First-principles data

* tetra-auricupride (AuCu), Pt_Cu center, site fraction 1/16: LDA (remark: doubtful: it includes the strain energy of another functional's geometry) substitution energy E_sub 0.25 eV
* M-yttrium tantalate, Pd_Ta center, site fraction 1/4: vdW-DF-cx (remark: doubtful: it includes the strain energy of another functional's geometry) substitution energy E_sub 11.08 eV
* trigonal Ru2CoAl3 (P-3m1), Ag_Ru center, site fraction 1/12: HSE06 (remark: doubtful) substitution energy E_sub 0.94 eV
* cubic niobium stannide, Pd_Sn center, site fraction 1/8: PBEsol substitution energy E_sub 0.47 eV
* RuAgO4 (C2/c), Mn substituting for Ru, 1 in 4: r²SCAN (remark: doubtful) substitution energy E_sub -1.92 eV
* γ′-TaCo3, Mn_Ta center, site fraction 1/8: r2SCAN+rVV10 (remark: doubtful: it includes the strain energy of another functional's geometry) substitution energy E_sub 0.38 eV
* stannite copper cadmium tin selenide (I-42m), Be_Cu center, site fraction 1/10: HSE06 substitution energy E_sub 0.26 eV
* Ti2GaC MAX phase (P6_3/mmc), Ta_Ti center, site fraction 1/16: r²SCAN substitution energy E_sub 0.23 eV